First-principles data

Q: What does transition-state theory on rev-vdW-DF2//r2SCAN+rVV10 (no better than guessing on published processes) give for the initial uptake of dicobalt hexacarbonyl tert-butylacetylene with no inhibitor on pair of bare Ru(0001) and, as its reference, amorphous SiO₂ with 4.1 OH/nm² (precursor pressure of 10 Pa) (remark: this method missed its lab check on sticking probabilities; first steps on ideal surfaces, not a film's selectivity; one patch of a glass that a learned potential made; the slab has a lower form; this approach missed its lab check on selectivity; uptake on Ru(0001) may be too high; uptake on SiO2 may be too low)?
A: The base-10 logarithm of the uptake rate on Ru(0001) relative to SiO₂ at 250 °C is 13.1 and the base-10 logarithm of the uptake rate on Ru(0001) relative to SiO₂ at 350 °C is 11.7.